First-principles data

formula  symmetry  case  expt.  method  remark  result
PtAsF  -  freestanding sheet, uniaxially strained in-plane by +0.75%, normal to a shortest lattice vector  -  DFT (LDA)  without LO-TO splitting  ω<sub>max</sub>(Γ) 348 1/cm
zinc-blende GaAs  F-43m  +3% biaxial strain in the (001) plane, other dimensions held  -  revPBE  -  lowest ω<sub>opt</sub>(Γ) (< 0 if imaginary) 231.9 1/cm
h-BN  P63/mmc  +2.4% uniaxial strain along [11-20]  unstrained BN (hexagonal, P63/mmc): band gap 5.95 eV (single crystal, direct)  DFT (LDA)  -  theoretical bandgap energy 3.30 eV
ordered AlAs<sub>0.5</sub>Sb<sub>0.5</sub>  Pmn2<sub>1</sub>  -  -  GW (G0W0 from PBE)  -  theoretical lowest direct band-gap energy E<sub>dir</sub> 1.369 eV
NbMoS<sub>4</sub>  P-6m2  +1% isotropic strain within the (0001) plane  -  WC  -  DOS at E<sub>F</sub> 0.443 states/eV per atom
L10 NiFe  -  at 15 GPa  -  DFT (LDA)  -  lowest ω<sub>opt</sub>(Γ) (< 0 if imaginary) 233.6 1/cm
SnCuS2  P4mm  -  -  MS2  -  electronic DOS in a window of about ±0.2 eV centered on the Fermi energy 0.332 states/eV per atom; Fermi-surface average of v<sub>F</sub> 6.276 10⁵ m/s
LiGaGe  P63mc  +2% biaxial strain in the (0001) plane  -  DFT-PBEsol  -  E(ε) − E(0) 6.488 meV atom⁻¹; average in-plane stress (σ<sub>xx</sub> + σ<sub>yy</sub>)/2 (tensile > 0) 2.895 GPa